First-principles data

At the r2SCAN+rVV10 with HSE06 band edges level, a tetragonal BaTiO3(100)/chalcopyrite MgGeP2(001) heterostructure shows a valence-band edge of the film above that of the substrate of -3.10 eV and a conduction-band edge of the film above that of the substrate of -1.90 eV.